Simulation summary

HSE06 on r2SCAN+rVV10 geometries gives an AbC AbC-stacked parallel PtS2-on-HfS2 heterobilayer (stacking sequence read from the bottom up, capital letters denote anions, lattice-matched by strain) (remark: not checked against measurements) a valence band maximum with respect to the top-side vacuum level, at 0.25 of the Γ→K distance of -6.829 eV, a contribution of layer 1 from the bottom to the valence band maximum of 24 %, a contribution of layer 2 from the bottom to the valence band maximum of 76 %, a vacuum-aligned CBM at M (top-side vacuum reference) of -5.119 eV, a layer 1 contribution to the CBM (layers counted from the bottom) of 99 % and a layer 2 contribution to the CBM (layers counted from the bottom) of 1 %. PBEsol with spin-orbit coupling gives the NbOI2-type NbOCl2 monolayer (biaxial strain ε = +1%, relaxation started from a polar configuration) (remark: not checked against measurements) a valence band maximum relative to the vacuum above (at 0.58 of the way from X to S) of -5.932 eV and an E_CBM at Y w.r.t. the vacuum above the top surface of -5.066 eV. rev-vdW-DF2 with spin-orbit coupling gives an AbA-BcB-stacked parallel H-MoTe2 bilayer (P_⊥ = 1 GPa, sites bottom → top, anions uppercase) (remark: not checked against measurements) a valence band maximum with respect to the top-side vacuum level, at 0.03 of the Γ→K distance of -4.952 eV, a contribution of layer 1 from the bottom to the valence band maximum of 46 %, a contribution of layer 2 from the bottom to the valence band maximum of 54 %, a CBM energy at 0.60 of the distance from Γ to K, referenced to the top-surface vacuum level of -4.069 eV, a layer 1 contribution to the CBM (layers counted from the bottom) of 62 % and a layer 2 contribution to the CBM (layers counted from the bottom) of 38 %. HSE06 on r2SCAN+rVV10 geometries predicts that a 5-layer stack of WSe2 in AbA BaB CbC BaB AbA stacking (stacking listed bottom to top, anions in uppercase) (remark: not checked against measurements) has a zone-center VBM energy with the top-side vacuum level set to zero of -5.258 eV, a contribution of layer 1 from the bottom to the valence band maximum of 6 %, a contribution of layer 2 from the bottom to the valence band maximum of 27 %, a contribution of layer 3 from the bottom to the valence band maximum of 34 %, a contribution of layer 4 from the bottom to the valence band maximum of 27 % and a contribution of layer 5 from the bottom to the valence band maximum of 6 %.